First-principles data

* bare RuAl (110) substrate, N atom (bonded to 2 Ru and Al of the surface) of adsorbed atomic N, coverage 1.00 per nm²: r²SCAN ΔSCF on r²SCAN+rVV10 geometries (remark: not checked against measurements) XPS chemical shift of N 1s vs. N bonded to 3 H in NH3(g) (adsorbate-free surface work function added) -3.88 eV, N 1s BE shift due to initial-state effects, relative to N with bonds to 3 H in NH3 vapor, with the adsorbate-free surface's WF added 2.10 eV, relaxation contribution to the N 1s chemical shift relative to N bonded to 3 H in the free NH3 molecule, after addition of the adsorbate-free substrate's work function -5.98 eV